First-principles data

the formation of SiH$_{2}$Cl* and Cl* from SiH$_{2}$Cl$_{2}$* on the Ni/Si-terminated NiSi(111) slab with PF$_{3}$ preadsorbed at a surface density of 2.6 nm⁻² (slab cell with a surface area of 1.16 nm²) was studied in optB88-vdW//rev-vdW-DF2 (remark: not checked against measurements), where its surface reaction energy ΔE, each adsorbate in its own cell equals -1.41 eV.
Within r2SCAN on HSE06 geometries, the calcium-vacancy pair (Ca$_\text{Al}$–V$_\text{O}$) in corundum (Al$_{2}$O$_{3}$) (charge 0, spin 1/2, about C1 symmetry, nucleus: Al with 5 O at 1.80 to 1.97 Å, 2.91 Å from the atom with the most spin) is found to have an aluminum-27 nuclear quadrupole coupling eQV_zz/h of 3.46 MHz and an atomic spin population (Voronoi partitioning) of 0.158 electrons.
TiSi$_{2}$ (Strukturbericht C54), (113) twin boundary, Mg on Ti site (one solute per 0.72 nm² of boundary, lattice parameters ordered a < b < c) was studied in RPBE (remark: not checked against measurements; the fracture surfaces are metastable), where its Rice-Wang ΔW$_{sep}$ per solute, no solute migration to a better surface site after cleavage (< 0 embrittling) equals -0.77 eV.
The carbon-vacancy pair (C$_\text{As}$–V$_\text{As}$) in zinc-blende GaAs in F$\bar{4}$3m (charge -1, spin 1/2, about C1 symmetry, nucleus: Ga with 4 As at 2.45 to 2.48 Å, 4.09 Å from the atom with the most spin) was studied in HSE06 hybrid DFT (remark: this charge is never the stable one; the isotropic part lacks core polarization), where its Fermi contact term for ⁶⁹Ga equals 162 MHz and its axial hyperfine coupling constant b of ⁶⁹Ga (with A∥ = a + 2b) equals 5.93 MHz.
B substituted at the Ti position in non-crystalline Ru$_{50}$Ti$_{50}$ (sample mean, one value per site) was studied in RPBE on r2SCAN geometries (remark: not checked against measurements; a learned potential made the glass; only 1 site gave a value), where its substitutional formation energy referenced to bulk B and bulk Ti equals 1.28 eV.
Co in Fm$\bar{3}$m (under [100] uniaxial tensile stress) was studied in DFT (PBEsol), where its lateral strain normal to both the tensile axis and [010] at 1% elongation equals -0.4 %, its lateral strain normal to both the tensile axis and [010] at 2.5% elongation equals -0.9 %, its lateral strain normal to both the tensile axis and [010] at 5% elongation equals -1.6 %, its lateral strain normal to both the tensile axis and [010] at 7.5% elongation equals -2.3 %, its lateral strain normal to both the tensile axis and [010] at 10% elongation equals -2.9 % and its lateral strain normal to both the tensile axis and [010] at 12.5% elongation equals -3.4 %.
An O atom (of a hydroxyl; neighbours Ga at 2.02 Å (which has 5 O), In at 2.14 Å (4 O), In at 2.48 Å (6 O); H at 0.977 Å; 0.98 Å from the defect) at interstitial H (charge -1; as a hydroxyl; nearest metals Ga at 2.5 Å, In at 2.5 Å, In at 2.9 Å, In at 2.9 Å and Ga at 2.9 Å) in a-InGaO (In:Ga = 2:1) was studied in HSE06 ΔSCF on r2SCAN geometries (remark: a learned potential made the glass; metals trap two of the electrons, and in HSE06 such forms are almost never as stable as charge +1; includes a lasting rearrangement of the glass; without the cell's charged background, about 0.2 eV higher per unit of positive charge), where its O 1s core-level binding energy shift relative to the O average in the defect-free film equals 1.65 eV.
the aqueous cleavage of the Ge-Si bond of Ge(OH)-Si at a corner of a ten-atom cage cut from silicon and capped with H, as on a (111) face, with Si elsewhere (a cluster model of SiGe) by HF2⁻ (extra explicit H2O: 3, etchant: 1 mol/L, pathway: direct, no adduct) was studied in PBE0-D3(BJ)/SMD//B3LYP-D4 (remark: this method missed its lab check; a lower path may exist; ωB97M-V's barriers for Ge and SiGe are far above those from measured etch rates), where its activation free energy at 25 °C (largest rise from the reactants or any earlier minimum) equals 150.2 kJ/mol and its log10(k$_{Eyring}$/s⁻¹) per bond at 25 °C with 1 mol/L etchant equals -13.5.
Within rev-vdW-DF2, the reaction iPr-amd* → CH3CH(CH3)NC(CH2)NCH(CH3)CH3* + H* on Co/Si-terminated CoSi2(110) (iPr-amd: N,N'-diisopropylacetamidinate) is found to have a C–H distance in the transition state, breaking bond of 1.58 angstrom, a ν‡ (magnitude of the imaginary frequency, fixed slab) of 800 cm^-1, a net atomic Bader charges summed over the adsorbate in the transition state of -1.79 e and a ZPE correction to the forward barrier of -0.24 eV.
The band of the bend of SH bonded to Hf (mixed with the bend of OH bonded to Hf and Si; one mode per cell) at the reacting site after the step O-Hf(OMe)3* + H2S → O-Hf(OMe)2(SH)* + MeOH (earlier: Hf(OMe)4 monomer binds at O-H and loses OMe as MeOH) on α-cristobalite SiO2(101) with 4.9 single silanols per nm² (1.6 nm² cell) was studied in r2SCAN+rVV10 (remark: not checked against measurements; the product may have lower forms; less sure, as it couples to atoms that were held), where its IR intensity per cell from the dynamic dipole normal to the surface equals 5.4 km/mol.
Within r2SCAN meta-GGA, an Ti atom inserted into amorphous Al$_{2}$O$_{3}$ (charge state q = +2, electron chemical potential at midgap, average over the cells' most stable sites) (remark: not checked against measurements; a learned potential made the glass) is found to have a solution energy relative to bulk Ti of -0.87 eV and a solution energy referenced to the isolated Ti atom of -5.51 eV.
Within HSE06 at r2SCAN's lattice, an interstitial hydrogen atom (H$_\text{i}$) in cuprite Cu$_{2}$O (charge 0, D2d symmetry, local vibrational mode: the highest of 2 found about its light atoms) is found to have a harmonic vibrational frequency of 1052 cm^-1.
the gas-phase reaction Hf(OMe)4 + H2O → Hf(OH)(OMe)3 + MeOH was studied in ωB97M-V//PBE0-D3(BJ) (remark: not checked against measurements), where its ΔG$_{rxn}$ at 298 K and 1 bar equals -6 kJ/mol, its ΔG$_{rxn}$ at 500 K and 1 bar equals -16 kJ/mol and its ΔG$_{rxn}$ at 700 K and 1 bar equals -28 kJ/mol.
Within HSE06 hybrid DFT, a Ge dangling bond (backed by three Ge) with added F near the interface of GeO2 on Ge(001) (1.5 Å into the Ge from interface 2) (remark: one site in one model; the site was built around H, so may be tight; a lower structure may be missing; not checked against measurements) is found to have a ΔE$_{rxn}$ for passivation (ref. molecular F$_{2}$, E$_{F}$ at Ge midgap, neg. = exothermic) of -3.46 eV and a passivation energy with HF, releasing 1/2 H$_{2}$ (negative if exothermic, Fermi level at Ge midgap) of -0.56 eV.
Within r2SCAN meta-GGA, Pca2₁ HfO$_{2}$ with Y on 6.25% and P on 6.25% of the cation sites (fully relaxed, single Hf$_{28}$Y$_{2}$P$_{2}$O$_{64}$ SQS) (remark: not checked against measurements) is found to have a mean high-frequency relative permittivity of 4.49.
C on Sr's site in Aurivillius-phase SrBi2Ta2O9 in Cmc21 was studied in DD-RSH-CAM (remark: a further charge may be stable), where its q$_{max}$ (stable charge states) equals 2 e and its lower end of the stable charge-state range equals 0.00 e.